Computed values

When Sc2Pt7RhIn6 (Pm) is calculated with PET-OMat-S (machine-learned potential) (remark: doubtful: the cell and its end members may not have kept one structure), the mixing enthalpy with respect to R-3m ScRh4In3 and R-3m ScPt4In3 is 8.083 meV per atom.